Calculated properties

Within DFT-PBEsol, O_{C} in C6Mn23 [Fm-3m] (sublattice concentration 1/6) (remark: doubtful) is found to have a substitution energy of 0.49 eV.
Within r²SCAN+SOC, In_{Zn} in Cu3Ni4Zn [I4/mmm] (sublattice concentration 1/4) is found to have a density of states within about 0.4 eV of the Fermi level of 1.092 states/eV per atom.
Ni_{Cu} in Cu2InSc2 [P4/mbm] (sublattice concentration 1/12) was studied in DFT-PBEsol, where its density of states within about 0.4 eV of the Fermi level equals 0.667 states/eV per atom.
Neutral V_{Ta} in GaPd9Ta2 [P4/mmm] (periodic cell with 24 atoms) was studied in DFT (r2SCAN), where its mean outward shift of the defect site's first shell of neighbours equals 0.003 Å and its largest shift of a host atom equals 0.210 Å.